{"compound": "adsorbed Ti(C2H5)(CH3)Cl2 on the Al-terminated γ-TiAl(110) surface", "method": "rev-vdW-DF2", "minimum Ti(ads)-Ti(surf) bond distance [Å]": 2.71, "shortest interfacial Ti–Al bond, adsorbate Ti to surface Al [Å]": 2.72, "shortest interfacial C–Al bond, adsorbate C to surface Al [Å]": 2.16, "shortest interfacial Cl–Al bond, adsorbate Cl to surface Al [Å]": 2.35, "max. Ti-C bond length (adsorbate) [Å]": 2.38, "length of the Ti–H bond in the adsorbed state [Å]": 2.12}
{"compound": "Ti(CH2)(CH3)Cp2 adsorbed on Si/Ti-terminated C54-TiSi2(131) (axes a < b < c)", "method": "rev-vdW-DF2", "minimum Ti(ads)-Ti(surf) bond distance [Å]": 3.32, "shortest interfacial C–Si bond, adsorbate C to surface Si [Å]": 1.90, "shortest interfacial C–Ti bond, adsorbate C to surface Ti [Å]": 2.32, "shortest interfacial H–Ti bond, adsorbate H to surface Ti [Å]": 1.97, "max. Ti-C bond length (adsorbate) [Å]": 2.44, "length of the Ti–H bond in the adsorbed state [Å]": 2.06}
{"compound": "Ti(CH3NCH2) surface species on an Al3Ti(110) slab with aluminum termination", "method": "rev-vdW-DF2", "minimum Ti(ads)-Ti(surf) bond distance [Å]": 2.44, "shortest interfacial Ti–Al bond, adsorbate Ti to surface Al [Å]": 2.68, "shortest interfacial C–Al bond, adsorbate C to surface Al [Å]": 2.18, "shortest interfacial N–Al bond, adsorbate N to surface Al [Å]": 1.95, "length of the Ti–C bond in the adsorbed state [Å]": 2.25, "max. C-H bond length (adsorbate) [Å]": 1.11}